Simulation summary

| compound | space group | system | theory | remark | surface energy per unit area [J/m2] |
|---|---|---|---|---|---|
| Ni-Ag-Al compound NiAgAl2 | No. 123 | (110) face, film thickness 6.1 Å | HSE06 | doubtful: it includes the strain energy of another functional's geometry | 1.24 |